## RbSm3F10 in No. 225
DFT-r2SCAN results
electron density of states mass: 1.1 m_e
effective density of conduction states at 300 K: 3e+19 per cm³
distance to the next conduction band: 0.99 eV
hole mass: 24 m_e
hole density of states mass: 24 m_e
effective density of valence states at 300 K: 3e+21 per cm³